DFT results

Q: What does DFT (r2SCAN) give for tetragonal NbWRhIr intermetallic [I-4m2]?
A: The interband ε2 (3 eV) is 23 and the interband ε2 (5 eV) is 13.

Task: estimate the DFT (r2SCAN) result for rhombohedral lanthanum cobalt silicide (LaCoSi2) [R-3m].
Answer: absorption of a small sphere in water (400 to 700 nm) 16 μm²/μm³ and absorption of a small sphere in water (700 to 1350 nm) 8.6 μm²/μm³

Q: What does r2SCAN+rVV10 give for C20H16N2O8 [P-1]?
A: The hole mass (along a) is 4.1 m_e and the hole mass (at 5° from the normal to the ac plane) is 42 m_e.

Q: What does DFT (r2SCAN) give for Li3LaP2 [P-3m1]?
A: The hole mass (in the ab plane) is 1.2 m_e and the hole mass (along c) is 0.29 m_e.